Calculated properties

HSE06 with spin-orbit coupling run on AlSiCN (Pmn21) finished: Rashba character of the spin texture around the valence band maximum in HSE06 = 0.00 %
HSE06 with spin-orbit coupling run on Br3SbZn3 (Pm, #6) finished: Rashba character of the spin texture around the valence band maximum in HSE06 = 53 %
HSE06 with spin-orbit coupling run on KCu2NbSe4 (Ama2) finished: Rashba character of the spin texture around the valence band maximum in HSE06 = 0.00 %
HSE06 with spin-orbit coupling run on Bi4O4Se3 (Amm2) finished: Rashba character of the spin texture around the valence band maximum in HSE06 = 43 %